Calculations on an O atom (bonded to 1 In, 1 Ga and 1 Zn at 1.89 to 2.02 Å) in amorphous InGaZnO4 (defect-free, quenched sample 7) with DFT (r2SCAN) (remark: such values missed their lab check; a learned potential made the glass) yield a C_Q(¹⁷O) of 4.91 MHz and a η<sub>Q</sub> of 0.59. With HSE06 on r²SCAN geometries, we obtain for an O atom (bonded to 2 In and 1 Ga at 1.80 to 2.20 Å) in amorphous multicomponent oxide with In, Ga and Zn cations in a mole ratio of 2:1:1 (quenched sample no. 2, free of defects) (remark: such values missed their lab check; a learned potential made the glass) a C_Q(¹⁷O) of 5.00 MHz.